Simulation summary

At the AM05 level, Nb2CN (No. 123) shows a volume of 11 Å³/atom.
At the GGA-PBEsol level, InGaAs2 (No. 31) (using the InGaP2 cell parameters) shows a mean electron effective mass of 0.04 m_e.
According to GGA-PBE, In3Ga4AlAs8 (No. 6) has a formation energy of -0.3 eV/atom.
According to r²SCAN+D3(BJ), InBi (indium bismuthide) (No. 129) (remark: doubtful: the k-mesh, or the interpolation on it, may be too coarse) has a mean Fermi velocity of 6.631 10⁵ m/s.
According to GGA-PBE, In2GaAlO6 (No. 8) has a volume of 13 Å³/atom.
At the GGA-PBE level, TiPt2Pd (P4mm) (on the lattice of TiCo2Pd) shows a mean Fermi velocity of 3.992 10⁵ m/s and a spin polarisation near the Fermi level of 5.78 %.
At the GGA-PBEsol level, TaWO4 (No. 113) shows a volume of 11 Å³/atom.
At the MACE-MPA-0 (machine-learned potential) level, HfTiN2 (P3m1) shows a volume of 11 Å³/atom.
According to MACE-MPA-0 (machine-learned potential), hcp manganese (remark: without LO-TO splitting) has a highest zone-center phonon frequency of 135 cm-1.
According to DFT-LDA, Li3As (Fm-3m) (remark: without LO-TO splitting) has a highest zone-center phonon frequency of 394 cm-1.
At the r²SCAN+SOC level, LuBa2Cu3O6 (No. 123) (-2.4% (001) biaxial strain) (remark: doubtful: the average over energy may be far from the value at the Fermi level itself, and can even change the other way) shows a density of states within about 0.4 eV of the Fermi level of 0.225 states/eV per atom.
At the PBE+U level, Ag4Mn3NiO8 (No. 12) shows a net magnetic moment of 0.8 μB/atom.